Simulation summary

Formula  System  Theory  Remark  Relaxation volume (charge -1, Fermi level at the valence band top) [Å³]  Relaxation volume (charge -1, Fermi level at the conduction band bottom) [Å³]
ferroelectric orthorhombic HfO<sub>2</sub>  complex of Ta at the Hf position and Y at the Hf position, in its lowest form at each charge  r²SCAN  not checked against measurements  6.2  4.4